Computed values

* wurtzite ZnSe in P63mc: rev-vdW-DF2 (remark: doubtful: it includes the strain energy of another functional's geometry) formation energy from the elements -0.65 eV atom⁻¹; vs expt.: ZnSe (F-43m): formation enthalpy = -163 kJ/mol, or -0.846 eV/atom
* Ti4N4Cl3Br in Fmm2, nanosheet, 1 layer: PBE0 (remark: doubtful) electron affinity χ 5.21 eV
* TaW2MoSe8 in Pmm2, neutral Ta_i defect, 24-atom cell, from the pure elements: PBE+D3(BJ) energy of formation 3.56 eV
* In2NAs in P3m1, (11-20) surface plane, 7.7 Å film: PBEsol+D3(BJ) IP 4.93 eV
* GeSb2Te4, Cd_Sb defect (site 1 of 2) in a sheet, 1 in 8: DFT-PBEsol (remark: doubtful) total spin moment per cell 0.969 Bohr magnetons
* HfSnSe2Te2 in Pm: PBE+D3(BJ) electronic DOS in a window of about ±0.2 eV centered on the Fermi energy 0.275 states/eV per atom
* Al4As3Sb in Cm, (010) surface plane, 8.2 Å film: DFT-PBEsol specific surface energy 0.71 J/m²
* TlGaSSe, Cd_Tl defect in a sheet, 11.1% Cd: DFT-PBE vertical height h between the lowest and highest atoms 5.218 Å, average of the 4 shortest interatomic distances from the doping site 2.638 Å, relative change in area per atom -1.785 %